LAK on r²SCAN geometries predicts that an O atom (bonded to 1 In, 1 Ga and 1 Zn; 3.84 Å from the defect) at interstitial H (charge -1; as a hydroxyl; nearest metals Ga at 2.5 Å, Ga at 2.6 Å, Ga at 2.9 Å, Ga at 3.0 Å and Zn at 3.2 Å) in amorphous In-Ga-Zn oxide (In:Ga:Zn = 1:2:1) (remark: such values missed their lab check; a learned potential made the glass; metals trap two of the electrons, and in HSE06 such forms are almost never as stable as charge +1) has a nuclear quadrupole coupling constant C_Q of ¹⁷O of 4.36 MHz.

LAK on r²SCAN geometries gives an O atom (bonded to 3 In and 1 Ga at 2.02 to 2.36 Å) in amorphous In-Ga mixed oxide with a molar In-to-Ga ratio of 3:1 (quenched, defect-free, sample ID 1) (remark: such values missed their lab check; a learned potential made the glass) a nuclear quadrupole coupling constant C_Q of ¹⁷O of -2.46 MHz.

DFT (r2SCAN) predicts that an O atom (bonded to 3 Ga; 2.74 Å from the defect) at an O vacancy (charge 0; the missing O was bonded to 1 In and 2 Ga; nearest metals Ga at 1.6 Å, In at 1.6 Å, Ga at 2.7 Å, Ga at 3.0 Å and In at 3.2 Å) in amorphous In-Ga mixed oxide with a molar In-to-Ga ratio of 1:1 (remark: such values missed their lab check; a learned potential made the glass) has a nuclear quadrupole coupling constant C_Q of ¹⁷O of 6.10 MHz and an EFG asymmetry parameter η of 0.63.

LAK on r²SCAN geometries predicts that an O atom (bonded to 1 Ga and 2 Zn; 3.39 Å from the defect) at an O vacancy (charge 0; the missing O was bonded to 2 Ga and 1 Zn; nearest metals Ga at 1.4 Å, Ga at 1.6 Å, Zn at 1.7 Å, Zn at 3.3 Å and Zn at 3.4 Å) in amorphous Ga-Zn mixed oxide with a molar Ga-to-Zn ratio of 1:5 (remark: such values missed their lab check; a learned potential made the glass) has a nuclear quadrupole coupling constant C_Q of ¹⁷O of 3.12 MHz.

HSE06 on r²SCAN geometries gives an O atom (bonded to 2 Ga and 1 Zn; 2.61 Å from the defect) at interstitial H (charge -1; as H on metal; nearest metals Ga at 1.6 Å, Zn at 2.6 Å, Zn at 2.9 Å, Zn at 3.0 Å and Zn at 3.0 Å) in a-In–Ga–Zn–O with cation ratio In:Ga:Zn = 1:1:4 (remark: such values missed their lab check; a learned potential made the glass; usually not the lowest form at this charge) a nuclear quadrupole coupling constant C_Q of ¹⁷O of 6.20 MHz.

HSE06 on r²SCAN geometries gives an O atom (bonded to 1 Ga and 3 Zn at 1.92 to 2.31 Å) in amorphous InGaZnO4 (cooled at 270 K/ps) (defect-free, quenched sample 8) (remark: such values missed their lab check; a learned potential made the glass) a nuclear quadrupole coupling constant C_Q of ¹⁷O of -3.06 MHz.

HSE06 on r²SCAN geometries gives an O atom (bonded to 2 In, 1 Ga and 1 Zn; 3.65 Å from the defect) at an O vacancy holding one H (charge -1; as H on metal; the missing O was bonded to 3 In and 1 Ga; nearest metals In at 2.2 Å, In at 2.2 Å, Ga at 2.6 Å, In at 2.9 Å and In at 3.0 Å) in a-In–Ga–Zn–O with cation ratio In:Ga:Zn = 4:1:1 (remark: such values missed their lab check; a learned potential made the glass; metals trap two of the electrons, and in HSE06 such forms are almost never as stable as charge +1; includes a lasting rearrangement of the glass) a nuclear quadrupole coupling constant C_Q of ¹⁷O of 1.89 MHz.

DFT (r2SCAN) predicts that an O atom (bonded to 1 In, 1 Ga and 1 Zn; 2.02 Å from the defect) at an O vacancy (charge +2; the missing O was bonded to 1 In, 1 Ga and 2 Zn; nearest metals Zn at 2.0 Å, Zn at 2.3 Å, In at 2.6 Å, Ga at 2.6 Å and In at 3.3 Å) in a-In–Ga–Zn–O with cation ratio In:Ga:Zn = 3:1:2 (remark: such values missed their lab check; a learned potential made the glass) has a nuclear quadrupole coupling constant C_Q of ¹⁷O of 5.21 MHz and an EFG asymmetry parameter η of 0.22.

DFT (r2SCAN) gives an O atom (bonded to 2 In and 1 Ga; 3.08 Å from the defect) at interstitial H (charge -1; as H on metal; nearest metals In at 1.9 Å, In at 2.0 Å, Ga at 3.2 Å, Ga at 3.3 Å and In at 3.3 Å) in a-In–Ga–Zn–O with cation ratio In:Ga:Zn = 2:1:1 (remark: such values missed their lab check; a learned potential made the glass; usually not the lowest form at this charge) a nuclear quadrupole coupling constant C_Q of ¹⁷O of 5.80 MHz and an EFG asymmetry parameter η of 0.28.

HSE06 on r²SCAN geometries gives an O atom (bonded to 3 In and 1 Zn; 1.60 Å from the defect) at interstitial H (charge -1; as a hydroxyl; nearest metals Zn at 2.4 Å, Zn at 2.5 Å, In at 2.5 Å, In at 2.6 Å and In at 2.7 Å) in amorphous In-Zn mixed oxide with a molar In-to-Zn ratio of 1:1 (remark: such values missed their lab check; a learned potential made the glass; it may ionize in a larger cell; metals trap two of the electrons, and in HSE06 such forms are almost never as stable as charge +1; includes a lasting rearrangement of the glass) a nuclear quadrupole coupling constant C_Q of ¹⁷O of 1.57 MHz.

LAK on r²SCAN geometries gives an O atom (bonded to 1 In and 3 Zn; 3.57 Å from the defect) at interstitial H (charge -1; as a hydroxyl; nearest metals Zn at 2.3 Å, Zn at 2.4 Å, Zn at 2.5 Å, Zn at 2.7 Å and Zn at 2.9 Å) in amorphous In-Zn mixed oxide with a molar In-to-Zn ratio of 1:3 (remark: such values missed their lab check; a learned potential made the glass; it may ionize in a larger cell; metals trap two of the electrons, and in HSE06 such forms are almost never as stable as charge +1; includes a lasting rearrangement of the glass) a nuclear quadrupole coupling constant C_Q of ¹⁷O of -2.68 MHz.

DFT (r2SCAN) gives an O atom (bonded to 4 In; 3.23 Å from the defect) at interstitial H (charge -1; as H on metal; nearest metals In at 1.7 Å, In at 2.0 Å, In at 3.0 Å, In at 3.1 Å and In at 3.1 Å) in a-In2O3 (remark: such values missed their lab check; a learned potential made the glass; usually not the lowest form at this charge; includes a lasting rearrangement of the glass) a nuclear quadrupole coupling constant C_Q of ¹⁷O of 1.90 MHz and an EFG asymmetry parameter η of 0.62.